Be7Mn6 (R-3m), double counting: fixed, kelvin: 600 | PBEsol+DMFT at 600 K with a fixed double counting | magnetic ions' share of the states at the poorer edge of the gap by DMFT, taken as 0 if there is no gap or a wide band sets it: 0.0 %
AcLaO6Ti2 (Imm2), double counting: following, kelvin: 600 | PBEsol+DMFT at 600 K | magnetic ions' share of the states at the poorer edge of the gap by DMFT, taken as 0 if there is no gap or a wide band sets it: 0.0 %
TiCo2Pt (P4/mmm), kelvin: 600 | PBEsol+DMFT at 600 K | magnetic ions' share of the states at the poorer edge of the gap by DMFT, taken as 0 if there is no gap or a wide band sets it: 0.0 %
BaCo5Ga6 (P6/mmm), double counting: fixed, kelvin: 600 | PBEsol+DMFT at 600 K with a fixed double counting | magnetic ions' share of the states at the poorer edge of the gap by DMFT, taken as 0 if there is no gap or a wide band sets it: 0.0 %
AlC18Lu10Mn12 (I-43m), double counting: fixed, kelvin: 600 | PBEsol+DMFT at 600 K with a fixed double counting | magnetic ions' share of the states at the poorer edge of the gap by DMFT, taken as 0 if there is no gap or a wide band sets it: 0.0 % | mean lasting moment of the Mn atoms by DMFT: 0.4 μB
CrB2O4 (P21/c), double counting: following, kelvin: 600 | PBEsol+DMFT at 600 K | magnetic ions' share of the states at the poorer edge of the gap by DMFT, taken as 0 if there is no gap or a wide band sets it: 78 % | mean lasting moment of the Cr atoms by DMFT: 3.9 μB
Fe4Pd2Y (P42/mnm), double counting: fixed, kelvin: 600 | PBEsol+DMFT at 600 K with a fixed double counting | magnetic ions' share of the states at the poorer edge of the gap by DMFT, taken as 0 if there is no gap or a wide band sets it: 0.0 % | mean lasting moment of the Fe atoms by DMFT: 2.4 μB
LuNi4C (P6/mmm) | PBEsol+DMFT at 600 K with a fixed double counting | magnetic ions' share of the states at the poorer edge of the gap by DMFT, taken as 0 if there is no gap or a wide band sets it: 0.0 %
LiMn2O6Sb (R3), double counting: following, kelvin: 600 | PBEsol+DMFT at 600 K with no U on the anions | magnetic ions' share of the states at the poorer edge of the gap by DMFT, taken as 0 if there is no gap or a wide band sets it: 34 %
full-Heusler MnNi2Sn, double counting: fixed, kelvin: 600 | PBEsol+DMFT at 600 K with a fixed double counting | magnetic ions' share of the states at the poorer edge of the gap by DMFT, taken as 0 if there is no gap or a wide band sets it: 0.0 %
AsFeLaO (P4/nmm), double counting: following, kelvin: 600 | PBEsol+DMFT at 600 K | magnetic ions' share of the states at the poorer edge of the gap by DMFT, taken as 0 if there is no gap or a wide band sets it: 0.0 %
Cr2O5Te (P21/m), double counting: following, kelvin: 600 | PBEsol+DMFT at 600 K | magnetic ions' share of the states at the poorer edge of the gap by DMFT, taken as 0 if there is no gap or a wide band sets it: 74 % | mean lasting moment of the Cr atoms by DMFT: 2.9 μB